amorphous oxide with a metal composition of In:Ga:Zn = 1:1:4, O atom (bonded to 1 In and 3 Zn; 3.39 Å from the defect) at an O vacancy with one H 3.4 Å away (charge -1; as H on metal; the missing O was bonded to 1 Ga and 2 Zn; the metals nearest to the vacant site are Zn at 1.6 Å, Zn at 1.7 Å, Zn at 2.1 Å, Zn at 2.2 Å and Zn at 3.3 Å) | LAK on r2SCAN geometries (remark: such values missed their lab check; a learned potential made the glass; it may ionize in a larger cell; metals trap two of the electrons, and in HSE06 such forms are almost never as stable as charge +1; includes a lasting rearrangement of the glass) | C_Q(¹⁷O) -3.03 MHz
monoclinic hafnium oxide (P21/c), W_{Hf}–Zr_{Hf} complex, charge 0, spin 1, about C1 symmetry, nucleus: O with 1 W at 2.13 Å and 3 Hf at 2.14 to 2.25 Å, 2.13 Å from the atom with the most spin | DD-PBE0 on HSE06 geometries | ¹⁷O A_iso -0.36 MHz | electron–nuclear dipolar coupling constant T for ¹⁷O (A∥ = A_iso + 2T) -2.63 MHz | oxygen-17 quadrupole coupling constant (QCC) -1.94 MHz | Voronoi spin population of the atom 0.058 electrons
C-type scandium oxide, N_{O}–V_{Sc} complex, charge +2, on the Sc site with 6 O at 2.08 to 2.16 Å, atom: O with 1 N at 1.27 Å and 3 Sc at 2.33 to 2.53 Å, 1.3 Å from the defect | r2SCAN ΔSCF (remark: such values missed their lab check; less sure, as charge may have moved towards the hole) | ΔE_B(O 1s) relative to the perfect crystal 4.26 eV | final-state contribution to the O 1s core-level shift relative to the perfect crystal 0.08 eV
Hf0.5Zr0.5O2:(Ga,P) in the polar Pca2₁ phase, on 6.25% and 6.25% of cation sites respectively, fully relaxed, one Hf14Zr14Ga2P2O64 special quasirandom structure (SQS), single-domain, x_1 along the long axis and x_3 along P, with P referenced to fluorite | HSE06 hybrid DFT (remark: not checked against measurements) | stress-form piezoelectric constant (e31) -2.27 C/m² | stress-form piezoelectric constant (e32) -1.48 C/m² | stress-form piezoelectric constant (e15) -0.36 C/m² | stress-form piezoelectric constant (e24) 0.48 C/m²
ZrSSe(Se-Zr-S)/SnSe2 in AbC AbC stacking, ZrSSe on top and its atoms listed from the bottom, registry given bottom first, anions in caps, strained to a shared lattice constant a | r2SCAN+rVV10 (remark: not checked against measurements) | interlayer distance between facing atomic planes 3.107 Å | electrostatic potential jump from the vacuum below to the vacuum above 72.4 mV | wavenumber of the rigid-layer shear mode 16.5 1/cm | ω_LBM (rigid layers) 30.4 1/cm | interlayer electron transfer (bottom to top) -0.07 ×10¹² cm⁻²
interstitial O in amorphous In-Ga-Zn oxide (In:Ga:Zn = 4:2:3), at a site where it rests at charge 0 as a peroxide ion, with O bonded to Zn at 1.91 Å, In at 2.18 Å, and O bonded to In at 2.22 Å, In at 2.28 Å, In at 2.31 Å, Fermi level at the conduction band minimum, against ½O2 | HSE06 (relaxed in HSE06) (remark: a learned potential made the glass; not checked against measurements, and a related check on crystals missed; one site in one model; a lower form of another sort isn't counted) | formation energy at charge -1 0.24 eV
low-cristobalite SiO2(101) with 4.9 single silanol groups per square nanometre, reaction O-CrO2Cl* + H2O → O-CrO2(OH)* + HCl (co-reactant's ligand exchange; following O-H* + CrO2Cl2 → O-CrO2Cl* + HCl; the grafted Cr is bonded to one O of the surface), 1.63 nm² simulation cell | transition-state theory on r2SCAN+rVV10 (remark: this method missed its lab check on barriers; the products lie above the transition state) | log10(rate/s⁻¹) per free site from the gas at 1 Torr, 100 °C 0.0 | log10(rate/s⁻¹) per free site from the gas at 1 Torr, 200 °C 0.5 | log10(rate/s⁻¹) per free site from the gas at 1 Torr, 300 °C 0.9 | log10(rate/s⁻¹) per free site from the gas at 1 Torr, 400 °C 1.2 | log₁₀ of the first-order rate constant for reaction from the adsorbed state, in s⁻¹, at 100 °C 2.6 | log₁₀ of the first-order rate constant for reaction from the adsorbed state, in s⁻¹, at 200 °C 4.9
rhombohedral perovskite lanthanum aluminate, Si_{Al}–V_{Al} complex, lowest-energy structure taken separately for each charge | r2SCAN meta-GGA (remark: rough, as the host's stress is far from linear; not checked against measurements) | P_min (q = -2, E_F at VBM), lowest principal value of the elastic dipole tensor P_ij (P > 0 for expansion) 3.5 eV | intermediate principal double-force moment of the defect (elastic dipole, positive = expansive), charge -2, Fermi level at the top of the valence band 4.4 eV | elastic dipole tensor, max. principal value (q = -2, E_F at VBM, > 0 for expansion) 5.5 eV
gas-phase ligand exchange between Ti(CH3CH(CH3)O)4 and SiH4 yielding Ti(CH3CH(CH3)O)3(SiH3) and CH3CH(CH3)OH | transition-state theory with Eckart tunneling on ωB97M-V//ωB97X-D3(BJ) (remark: not checked against measurements) | log10 of the per-collision reaction probability at 100 °C in the high-pressure limit -26.6 | log10 of the per-collision reaction probability at 200 °C in the high-pressure limit -21.9 | log10 of the per-collision reaction probability at 300 °C in the high-pressure limit -18.8 | log10 of the per-collision reaction probability at 400 °C in the high-pressure limit -16.5
bare (111)-oriented palladium surface, C atom (bonded to 3 H and O) of intact adsorbed MeOH, surface coverage 0.95 nm⁻² | PBEsol ΔSCF on r2SCAN+rVV10 geometries | BE(C 1s) relative to the Fermi edge with single-line experimental calibration 285.70 eV
hydrogen loss from adsorbed CH3CH(CH2)NC(CH3)NCH(CH3)CH3 (CH3CH(CH2)NC(CH3)NCH(CH3)CH3* → CH3CH(CH2)NC(CH2)NCH(CH3)CH3* + H*) on the Ni/Si-terminated NiSi(010) slab with bulk axes b < a < c | harmonic transition-state theory on optB88-vdW//rev-vdW-DF2 (remark: the same calculation in rev-vdW-DF2 missed its lab check on barriers; the surface itself rearranges) | common logarithm of the rate constant of the back reaction in s⁻¹ per site, at 300 °C and unit coverages 4.8
reaction HF* → F* + H* on Si-terminated MnP-type RhSi(011) (axes b < a < c) precovered with 10.1 F per nm², periodic surface cell of 1.58 square nanometres | harmonic transition-state theory on optB88-vdW//rev-vdW-DF2 (remark: the same calculation in rev-vdW-DF2 missed its lab check on clean surfaces' barriers; the layer has a lower arrangement that the search missed; the surface itself rearranges; counts from the reactant's rearranged layer; the top may be too high, as its layer is in a higher form than the reactant's; may include a further rebuilding of the surface; any barrier to entering the layer is left out) | log10 of the reactive sticking coefficient at 300 °C, neglecting site blocking by the layer -2.5
monoclinic ZrO2 (P21/c), Nb on Zr's site next to interstitial F, charge +1, spin 1/2, about C1 symmetry, nucleus: Zr with 7 O at 2.05 to 2.28 Å, 4.27 Å from the atom with the most spin | PBEsol on HSE06 geometries (remark: a lower, rearranged state exists; the isotropic part is numerically unsure by about 3 MHz; the isotropic part lacks core polarization) | isotropic component of the ⁹¹Zr hyperfine tensor -8.94 MHz
alpha-Al2O3 (R-3c), C on Al's site next to Ga on Al's site, charge +2, spin 1/2, about C1 symmetry, nucleus: Al with 5 O at 1.80 to 1.94 Å, 1.88 Å from the atom with the most spin | HSE06 hybrid DFT | ²⁷Al quadrupolar coupling constant 5.64 MHz | EFG asymmetry parameter η 0.79 | Voronoi spin population of the atom -0.004 electrons | spin-up minus spin-down s occupation in the atom's PAW sphere -0.002 electrons | local p-channel spin population (PAW-sphere projection) -0.004 electrons
TiO2(101) (anatase, clean surface), surface Ti atom (bonded to 5 O, and to Cl of the adsorbate; 0.8 Å below the adsorbate-free surface's top heavy atom; one of 2 alike) beside intact adsorbed MoOCl4, surface coverage 0.86 nm⁻² | PBEsol ΔSCF on r2SCAN+rVV10 geometries (remark: its lab check passed, but had no case like this; partly dissociated, with a bond stretched by over 18%; its calibration, in a metal, may not carry over; at best metastable, as a reacted form is lower; less sure for a transition metal in a compound) | Ti 2p3/2 BE (vs. E_vac of the adsorbate-free surface, one-point calibration to experiment) 462.85 eV
NH3-mediated Si–Ge bond hydrolysis in SiH(GeH3)(OH)–GeH3 (SiGe cluster model) in water, explicit solvation by 3 further H2O, 1 mol dm⁻³ etchant, by an associative mechanism | ωB97M-V/SMD//B3LYP-D4 (remark: this method missed its lab check; the change with temperature is unreliable; ωB97M-V's barriers for Ge and SiGe are far above those from measured etch rates) | largest free energy barrier at 80 °C measured from the reactants or any preceding minimum 60.7 kJ mol⁻¹ | log10(k_Eyring/s⁻¹) per bond at 80 °C with 1 mol/L etchant 3.9
amorphous InZnO_x (In/Zn = 1/3), O atom (bonded to 2 In and 2 Zn; 3.33 Å from the defect) at an O vacancy with one H 3.7 Å away (charge -1; as H on metal; the missing O was bonded to 4 Zn; the metals nearest to the vacant site are Zn at 1.3 Å, Zn at 1.7 Å, Zn at 1.7 Å, Zn at 2.8 Å and In at 3.3 Å) | r2SCAN meta-GGA (remark: such values missed their lab check; a learned potential made the glass; it may ionize in a larger cell; metals trap two of the electrons, and in HSE06 such forms are almost never as stable as charge +1; includes a lasting rearrangement of the glass) | C_Q(¹⁷O) 1.99 MHz | EFG asymmetry parameter η 0.68
decomposition of TaCl5* to TaCl4* + Cl* over aluminum-terminated Al3Ta(110) with preadsorbed tantalum (17.9 atoms/nm²), periodic surface cell of 1.4 square nanometres | rev-vdW-DF2 (remark: this method missed its lab check on clean surfaces' barriers; an adsorbed state may be short-lived; it may split as it lands; further bonds break past the saddle) | transition-state energy relative to the adsorbed reactant 0.03 eV
reactant complex of the gas-phase abstraction Ni(EtCp)2 + CH3 → Ni(cyclo[C(CHCH3)CHCHCHCH])(EtCp) + CH4, 2S+1 = 2 | ωB97M-V//ωB97X-D3(BJ) (remark: not checked against measurements) | relative enthalpy ΔH at 298 K (isolated reactants taken as zero) -11.7 kJ mol⁻¹
amorphous oxide with a metal composition of In:Ga:Zn = 3:1:1, O atom (bonded to 2 In and 1 Ga at 1.82 to 2.19 Å), melt-quench model no. 7, without defects | LAK on r2SCAN geometries (remark: such values missed their lab check; a learned potential made the glass) | C_Q(¹⁷O) 3.51 MHz
amorphous Al2O3 sandwiched between Mo(110) electrodes with 6.2 additional O atoms/nm², O atom (bonded to 1 Al at 1.78 Å, 2 Mo at 2.02 to 2.15 Å and 1 La at 2.35 Å; bonded to the added La; 1.4 Å outside the electrode's outer plane) at La on Mo's site (0.6 Å outside the electrode's outer plane) in a stack | LAK ΔSCF on r2SCAN geometries (remark: atoms' shifts narrowly missed their lab check; one small model of the interface; the stack has a lower, rebuilt form; the shift's zero is unsure by a few tenths of an eV) | O 1s XPS chemical shift from the mean binding energy 3–5.5 Å from the metal electrode in defect-free amorphous Al2O3 -1.33 eV
Sn-doped BaZrO3 perovskite (4 Sn replacing Zr per 8 f.u.), one SQS realization, zero-stress geometry, s.g. P2/m | DFT (PBEsol) (remark: not checked against measurements; its symmetry isn't settled) | lowest optical phonon frequency ω(Γ) for the 40-atom cell with no LO-TO correction 8 1/cm | highest optical phonon frequency at q = 0 (40-atom cell, no non-analytical correction) 791 1/cm
initially bare MgO(100), then modified (O replaced by 2 F: 8.5 per nm²), recoil ejection of MgF from the surface, kick along the outward normal to the group MgF as a whole with ligands that it shared with its neighbours, which has 3 Mg-F, 1 Mg-O and 1 F-Mg bonds to the surface and whose Mg is outermost, 1.41 nm² cell at 0 K, one trajectory after a recoil of 9.7 eV, the departing fragment being the kicked atoms with any ligands that hung on them, less any that have broken away | r2SCAN molecular dynamics | drag-back force on the escaping fragment at 8.3 fs 3.36 eV/Å | drag-back force on the escaping fragment at 17.18 fs 3.62 eV/Å | drag-back force on the escaping fragment at 26.19 fs 3.41 eV/Å | drag-back force on the escaping fragment at 37.92 fs 3.10 eV/Å | drag-back force on the escaping fragment at 53.57 fs 2.89 eV/Å | drag-back force on the escaping fragment at 74.62 fs -0.22 eV/Å
regular Si-O bond near the interface of HfO2/nitrided SiO2 on Si(001), 1.4 Å into the amorphous SiO2 from interface 2, the first interface of SiO2 with HfO2, total charge 0, reaction: among the atoms of Si-O + a free H atom, a step that breaks Hf-O and Hf-O and forms Hf-O, Hf-O, Hf-O and O-H | r2SCAN meta-GGA (remark: one path at one site in one model; a more direct path may be much lower; the path may cross electronic states; may include a change elsewhere in the stack; only H's modes are counted; not checked against measurements) | ZPE correction to E_a,fwd with ordinary hydrogen (protium) 0.187 eV | zero-point energy of the transition state minus that of the reactant state, with deuterium 0.132 eV | zero-point energy correction to the reverse barrier for hydrogen -0.079 eV | zero-point shift of the backward barrier, ²H -0.056 eV | ZPE correction to the reaction energy (H) 0.266 eV | ZPE(final state) − ZPE(initial state), D isotope 0.188 eV